Computed values

MoAlGe (space group P3212), in the unit cell of MoSiGe by r2SCAN => lowest zone-center optical phonon frequency (negative if imaginary) 101.8 cm^-1
Hg5Se2Te3 (space group R3m) by Stillinger-Weber (force field) => lowest zone-center optical phonon frequency (negative if imaginary) 22.61 cm^-1
Ca3GaO (space group Pm-3m), biaxially strained by -0.8% in the (001) plane by HSE06 (remark: doubtful) => lowest zone-center optical phonon frequency (negative if imaginary) 112.5 cm^-1
Na2ScInBr6 (space group R3) by r2SCAN => lowest zone-center optical phonon frequency (negative if imaginary) 37.32 cm^-1, mean high-frequency relative permittivity 3.680, directionally averaged long-wavelength refractive index 1.918